Simulation summary

thermal ALD of iridium films on the Ir(111) substrate by sequential exposures to [Ir(acac)3] and Zn(C2H5)2, doses: 10 Pa for 2 s then 100 Pa for 10 s, with 5 s purges, acac: acetylacetonate by a mean-field microkinetic model on optB88-vdW//rev-vdW-DF2 (worse than guessing on published processes) (remark: this model missed its lab check; the model has no sink for the precursor's carbon, so any that stays limits growth; no growth of Ir, with solid C favoured; that may be false, as this functional puts deposition too far uphill) -> net Ir growth per cycle (100 °C) 0.00 atoms/nm², net Ir growth per cycle (200 °C) 0.00 atoms/nm², net Ir growth per cycle (300 °C) 0.00 atoms/nm², net Ir growth per cycle (400 °C) 0.00 atoms/nm²